Task: estimate the ωB97M-V/SMD//B3LYP-D4 with no outer waters result for the aqueous [Ni(H2P2O7)(H2O)5] complex (octahedral, triplet, ligand bound by 1 phosphoryl O, protonated at phosphoryl O ×2; ligand, in any protonation state: pyrophosphate).
Answer: Wiberg bond order from Ni to the ligand's phosphoryl O 0.18, lowest Ni–OH2 Wiberg bond index 0.16 and Ni–H₂O Wiberg bond order (highest value) 0.17